single Ti atom adsorbed on Ag(111) at a biaxial strain of −1.5% | RPBE (remark: not checked against measurements) | ΔE_hop, easy direction 0.012 eV
(101)-oriented alpha-cristobalite SiO2 with 4.9 Q3 Si-OH surface sites per nm², gain peak (mostly the O-H stretch of hydrogen-bonded OH bonded to Si; the higher in wavenumber of 2 such) in the infrared difference spectrum (after less before, reacting groups only, field normal to the surface, 20 cm-1 line width) of the step O-H* + Mo(NMe2)4 → O-Mo(NMe2)3* + HNMe2, 1.6 nm² cell | r²SCAN+rVV10 (remark: not checked against measurements; the product may have lower forms) | ΔIIR gained per cell (equal-height single line) 13 km/mol
freestanding (111)-oriented monoclinic ZrO2 (P21/c) thin film with a thickness of 6 cation layers, bare, doped with 1 Ge for Zr per 49 Å² cell, dopants in the middle layers | r²SCAN+rVV10 (remark: not checked against measurements) | solution energy (rutile GeO2 consumed, monoclinic ZrO2 formed) 1.120 eV per Ge | magnitude of the doping-induced change in the vacuum-level step 0.21 eV
monoclinic zirconium(IV) oxide, point defect Pt(Zr), charge +2, spin 1, about C1 symmetry, nucleus: O with 3 Zr at 2.05 to 2.20 Å, 2.76 Å from the atom with the most spin | r²SCAN on HSE06 geometries (remark: a lower, rearranged state exists; in a test radical the isotropic part was over 25% off the all-electron value) | ¹⁷O Fermi contact term -4.93 MHz | anisotropic part b of the ¹⁷O hyperfine interaction (A∥ = a_iso + 2b) -4.60 MHz
gaseous BH2(NiPr2), name: (diisopropylamino)borane | ωB97M-V without VV10//ωB97X-D3(BJ) | μ_tot 2.01 D
Ruddlesden-Popper Sr4Zr3O10, (001) film at 0% biaxial strain, space group P21/c, the ideal Ruddlesden-Popper cell's axes a ≤ b | PBEsol (remark: the same calculation in r2SCAN+rVV10 missed its lab check; the Ruddlesden-Popper cell can't hold tilts that may lower it; r2SCAN+rVV10 missed a lab check of how strain shifts anatase's soft mode) | wavenumber of the soft transverse optical phonon polarised along a 119 cm-1 | soft-mode frequency ωs in the b direction 119 cm-1 | soft-mode wavenumber along c 148 cm-1 | fractional soft-mode contribution to ε_ion along a 0.13 | b-axis soft-mode contribution normalized to the b-axis ionic dielectric constant 0.13 | fractional soft-mode contribution to ε_ion along c 0.21
CH3CH(CH2)OH* dissociation to CH3C(CH2)OH* + H* at the (111) surface of platinum | rev-vdW-DF2 (remark: this method missed its lab check) | activation energy from the adsorbed reactant 0.32 eV
ruthenium monosilicide [Pm-3m], in uniaxial strain normal to (111), lateral lattice held | r²SCAN | lowest normal-mode frequency of a small supercell at tensile strain ε = 6% (centre-of-mass translations omitted, negative for an unstable mode) 2.04 THz
amorphous In-Ga-Zn oxide (In:Ga:Zn = 2:3:1), O atom (bonded to 3 In; 3.29 Å from the defect) at an O vacancy holding two H (charge 0; as two H on metals; the missing O was bonded to 2 In and 1 Ga; nearest metals Ga at 1.8 Å, In at 2.1 Å, In at 2.5 Å, Ga at 3.0 Å and Zn at 3.0 Å) | r²SCAN (remark: such values missed their lab check; a learned potential made the glass) | ¹⁷O C_Q 5.89 MHz | quadrupolar asymmetry parameter ηQ 0.16
a-GaZnO (Ga:Zn = 5:1), O atom (bonded to 2 Ga and 1 Zn; 3.00 Å from the defect) at interstitial H (charge -1; as H on metal; nearest metals Ga at 1.5 Å, Ga at 2.5 Å, Ga at 2.8 Å, Ga at 2.9 Å and Ga at 2.9 Å) | r²SCAN (remark: such values missed their lab check; a learned potential made the glass; usually not the lowest form at this charge; includes a lasting rearrangement of the glass; the sign means little, as η is near 1) | ¹⁷O C_Q 4.67 MHz | quadrupolar asymmetry parameter ηQ 0.94
amorphous In-Ga-Zn oxide (In:Ga:Zn = 5:1:6), Zn atom (bonded to 4 O; 3.65 Å from the defect) at an O vacancy with one H 2.7 Å away (charge -1; as H on metal; the missing O was bonded to 1 In, 1 Ga and 1 Zn; the metals nearest to the vacant site are Ga at 1.6 Å, Zn at 1.7 Å, In at 2.3 Å, Zn at 3.2 Å and Zn at 3.7 Å) | r²SCAN (remark: not checked against measurements; a learned potential made the glass; it may ionize in a larger cell; metals trap two of the electrons, and in HSE06 such forms are almost never as stable as charge +1; without the cell's charged background, about 0.2 eV higher per unit of positive charge; with the core hole its sign may differ) | Zn 1s binding energy shift in the initial-state approximation, relative to the Zn mean in the pristine film -0.01 eV | initial-state zinc 1s core-electron binding energy minus that of the same atom without the defect -0.17 eV
the reaction SiH2I2* → SiH2I* + I* on Co/Si-terminated CoSi(100) precovered with 8.5 Cl per nm², 1.17 nm² cell | r²SCAN+rVV10//rev-vdW-DF2 (remark: the same calculation in rev-vdW-DF2 missed its lab check on clean surfaces' barriers; the surface itself rearranges; it may split as it lands; the saddle has no imaginary mode on a rigid slab; the layer rearranges into a higher form than its reference, and a lower one may exist; the barrier may be too low, as DFT didn't follow the whole path; the slab's lower magnetic state isn't used) | activation energy from the adsorbed reactant 2.42 eV